Calculated properties

MeOH adsorbed on amorphous SiO2 with 2.1 OSiMe3 and 2.1 OH per nm², coverage 0.69 per nm², intact by r2SCAN+rVV10 (remark: distant slab atoms move, so it may depend on the cell's size; one small patch, and a learned potential made the glass; the surface is metastable, as it has a lower form) → shortest hydrogen bond (O-H···O, from the surface's H to the acceptor) 1.62 Å, largest change in O-H bond length on adsorption 0.013 Å, largest change in C-H bond length on adsorption 0.009 Å, largest change in C-O bond length on adsorption 0.008 Å
non-crystalline InGaZnO4, O atom (neighbours Ga at 1.87 Å (which has 4 O), Ga at 1.96 Å (5 O), Ga at 2.02 Å (6 O), In at 2.21 Å (6 O)), defect-free, quenched sample 4, 1 eV broadening, energy scale calibrated to ZnO's measured peak by r2SCAN with a full core hole (remark: such values missed their lab check; a learned potential made the glass) → onset of the O K-edge absorption (where the cross-section reaches 0.25 Mb) 532.75 eV, centroid of the O K-edge absorption (over 528 to 548 eV) 539.22 eV, peak energy of the O K-edge absorption (1st of 2 peaks) 535.4 eV, peak energy of the O K-edge absorption (2nd of 2 peaks) 540.6 eV
reactant complex of the gas-phase reaction Si(CH3)3(NHSi(CH3)3) + HOSiH2OSiH2OH → Si(CH3)3(OSiH2OSiH2OH) + Si(CH3)3(NH2), singlet; path: proton relay through the neighboring OH; second reactant: a molecular model of a pair of neighbouring silanols; surface modeled: silica by PBE0-D3(BJ)//ωB97X-D3(BJ) (remark: not checked against measurements) → enthalpy at 298 K relative to the separated reactants -51.1 kJ/mol
gas-phase dissociation C2F5CN⁺ (much stretched) → CF2CN + CF3⁺, parent molecule: pentafluoropropionitrile by ωB97M-V//ωB97X-D3(BJ) (remark: not checked against measurements; DFT may falsely share the charge between the ion's pieces) → dissociation energy at 0 K 0.39 eV
diamond cubic silicon in Fd-3m, Vac_Si–O_i, net spin 0 μB at charge 0 and 1 μB at charge -1 by HISS (remark: this method missed its lab check) → transition level above valence band (0/-1) 1.02 eV, transition level below conduction band (0/-1) 0.40 eV
reaction Rh(CH2CHCH2)(CO)2(g) + 3/2 HCOOH(g) → Rh(s) + 3/2 CO2(g) + 3/2 C2H2(g) + 2 CO(g) + 5/2 H2(g) by r2SCAN+rVV10//rev-vdW-DF2 (remark: this method missed its lab check, putting depositions too far uphill) → electronic reaction energy 5.00 eV, reaction free energy with each gas at 1 bar (200 °C) 1.23 eV, reaction free energy with each gas at 1 bar (300 °C) 0.58 eV, reaction free energy with each gas at 1 bar (400 °C) -0.07 eV
OH-terminated amorphous Al2O3 (7.2 OH nm⁻²), MoCl5 adsorbed on a full inhibitor layer of butylsilane (bound by SiH3(nBu) + H* → SiC4H11* + H2; 2.7 per nm²), 1.11 nm² cell, gas at 10 Pa by transition-state theory on r2SCAN+rVV10 (remark: not checked against measurements; one patch of a glass that a learned potential made; the slab has a lower form; with estimated vibrations) → log10 of the equilibrium fractional coverage by the intact molecule, ignoring reactions (400 °C) -7.3
amorphous Si3N4 with 4.3 NH2 and 4.3 NH per nm², surface N atom (bonded to 2 Si, and to O of the adsorbate; 1.7 Å below the adsorbate-free surface's top heavy atom) beside intact adsorbed RuO4, coverage 0.86 per nm² by HSE06 ΔSCF on r2SCAN+rVV10 geometries (remark: its lab check passed, but had no case like this; one small patch, and a learned potential made the glass; the surface is metastable, as it has a lower form; a bond of the surface opens) → core-level N 1s binding energy (from the vacuum level of the adsorbate-free surface, calibrated to one measured line) 402.87 eV, core-level N 1s binding-energy shift (relative to the substrate's own line) 1.80 eV
a regular O atom near the interface of amorphous Al2O3 on bixbyite In2O3(001), 1.9 Å into the amorphous Al2O3 from interface 1, total charge +1, reaction: O-H → H on another O, sought towards the channel's middle by r2SCAN (remark: one path at one site in one model; the products have a lower arrangement; not checked against measurements) → reverse barrier 0.47 eV
bare Ru(0001), HfCl4 adsorbed on a full inhibitor layer of trichloro(propyl)silane (bound by Si(nPr)Cl3 → SiC3H7Cl* + 2 Cl*; 1.3 per nm²), less one molecule per cell,, 1.57 nm² cell by optB88-vdW//r2SCAN+rVV10 (remark: not checked against measurements) → molecular adsorption energy (negative if bound) -2.51 eV
NbH2⁻ formation by electron attachment to gas-phase NbH3 with loss of a neutral hydrogen atom by r2SCAN-D4//ωB97X-D3(BJ) (remark: not checked against measurements; a structure keeps a stray imaginary mode) → thermochemical threshold energy at 0 K 1.56 eV
free-standing (111) slab of polar orthorhombic (Pca21) HfO2 with 3 cation layers, polar axis c, in-plane lattice relaxed, with areas as cut, bare by r2SCAN+rVV10 (remark: not checked against measurements) → effective coordination number in cation layer 1 (counted from the polarization's positive face) 5.8, effective coordination number in cation layer 2 (counted from the polarization's positive face) 6.7, effective coordination number in cation layer 3 (counted from the polarization's positive face) 5.7
the reaction CHOH* → CH* + OH* on Ni(111) by rev-vdW-DF2 → C-O distance in the transition state (breaking bond) 1.91 Å, magnitude of the transition state's imaginary frequency (rigid slab) 427 cm-1, net Bader charge on the adsorbate in the transition state -0.57 e, zero-point correction to the forward barrier -0.04 eV
a single Cu adatom on Pt(111) by r2SCAN+rVV10 (remark: this method missed its lab check on barriers; the program warned about an electronic state) → hopping diffusion barrier in the easiest direction 0.197 eV
hydroxylated MgO(111), with 13.1 bridging OH per nm², band of the antisymmetric C-H stretch of CH3 bonded to Si (6 modes per cell) at the reacting site after the step O-H* + SiMe3(NMe2) → O-SiMe3* + HNMe2, 0.9 nm² cell by PBEsol (remark: not checked against measurements; the product may have lower forms) → infrared intensity (per cell, field normal to the surface) 26 km/mol
H2O* → OH* + H* on Mo(110) precovered with 15.2 O/nm², 1.12 nm² cell by optB88-vdW//rev-vdW-DF2 (remark: the same calculation in rev-vdW-DF2 missed its lab check on clean surfaces' barriers; the surface itself rearranges; the barrier may be too high, as the path starts above the reactants' lowest state; the layer rearranges into a higher form than its reference, and a lower one may exist) → activation barrier from the adsorbed reactant 4.05 eV, reverse activation barrier from the separately adsorbed products 3.14 eV
amorphous oxide of In and Ga in the atomic ratio 1:2, In atom (with a share of the trapped electrons; neighbours O at 2.11, 2.14 and 2.20 Å; nearest metal Ga at 2.69 Å; 3.51 Å from the defect) at interstitial H (charge -1; as a hydroxyl; nearest metals Ga at 2.5 Å, In at 2.6 Å, Ga at 2.6 Å, In at 2.8 Å and Ga at 2.9 Å) by r2SCAN (remark: not checked against measurements; a learned potential made the glass; metals trap two of the electrons, and in HSE06 such forms are almost never as stable as charge +1; includes a lasting rearrangement of the glass; without the cell's charged background, about 0.2 eV higher per unit of positive charge; with the core hole its sign may differ) → initial-state In 1s binding-energy shift (relative to its element's mean in the defect-free film) 0.34 eV, initial-state In 1s binding-energy shift (relative to the same atom without the defect) -0.38 eV
unsupported (100) thin film of I41/amd anatase TiO2 with a thickness of 8 metal-atom layers, 2×1 cell, with 4 × (O replaced by 2 F) on each face per 72 Å² cell by r2SCAN+rVV10 (remark: not checked against measurements) → surface stress along the cell's 7.55 Å edge (positive if tensile) 0.21 N/m, surface stress perpendicular to the cell's 7.55 Å edge (positive if tensile) 0.35 N/m, magnitude of the shear surface stress along the cell's 7.55 Å edge 0.00 N/m
the reaction Si2H6* + Cl* → SiH3SiH2* + HCl* on Mo/Si-terminated tetragonal MoSi2(110) by harmonic transition-state theory on rev-vdW-DF2 (remark: this method missed its lab check on barriers; an adsorbate has partly split) → log10 of the forward rate constant in s⁻¹ (200 °C, per site at unit coverages) 1.5, log10 of the forward rate constant in s⁻¹ (300 °C, per site at unit coverages) 3.5, log10 of the forward rate constant in s⁻¹ (400 °C, per site at unit coverages) 4.9, log10 of the backward rate constant in s⁻¹ (300 °C, per site at unit coverages) 10.6
isolated neutral Os–Pb atom pair, lowest electronic state found, relative to the separate atoms by scalar-relativistic ωB97M-V (remark: not checked against measurements) → interaction energy (1 Å apart) 363.4 eV, interaction energy (1.1 Å apart) 232.7 eV
bare β-Ga2O3(010) surface, reaction Hf(NMe2)4 → Hf(NMe2)3* + NMe2* (dissociative adsorption), 1.37 nm² cell by r2SCAN+rVV10 (remark: the saddle may be that of another motion) → zero-point correction to the activation barrier (from the adsorbed state) -0.04 eV, zero-point correction to the transition-state energy (relative to the separated reactants) 0.04 eV
α-tin monoxide, Ti_i defect by r2SCAN+rVV10 with HSE06 band edges (remark: a lower state may be missing; a further charge may be stable; this method missed its lab check) → lowest stable charge 0.00 e
NiCl2(10-14), ligand transfer Cl* + Si(CH3)3(NMe2) → NMe2* + SiCl(CH3)3, which hands NMe2 to a top Ni atom (originally bonded to 5 Cl), 1.44 nm² cell by RPBE//r2SCAN+rVV10 (remark: not checked against measurements) → adsorption energy before reaction (negative if bound) 0.25 eV, reaction energy (from the separated reactants to the separated products) 0.07 eV
Ir (fcc) sigma-7 (321)[-111] symmetric tilt grain boundary with H solute, one solute atom per 0.83 nm² by PBEsol (remark: only its sign in r2SCAN was checked against measurements) → Rice-Wang change in the work of separation per solute atom (negative if embrittling) (solute at its most stable site on either fracture surface) -1.05 eV